Computed values

L12 FePd3 (Pm-3m), -2.4% uniaxial strain along [110], other dimensions held; PBEsol; mean distance to the nearest neighbour 2.644 Å; shortest distance from Pd to its first shell of neighbours 2.644 Å; longest distance from Pd to its first shell of neighbours 2.709 Å
F6InSrV (P312, #149); PBEsol+DMFT; largest lasting moment of a d shell in the paramagnet 2.899 μB; largest instantaneous moment of a d shell 2.976 μB